DFT results

- MgZnO2 (P3m1), P3m1 order with 12% unlike pairs: AM05 (remark: doubtful: it includes the strain energy of another functional's geometry) energy relative to the P3m1 ordering with 38% unlike pairs 3.368 meV/atom
- HgCdTe2 (P3m1), P3m1 order with 12% unlike pairs: LDA (remark: doubtful: it includes the strain energy of another functional's geometry) energy relative to the P3m1 ordering with 38% unlike pairs -1.165 meV/atom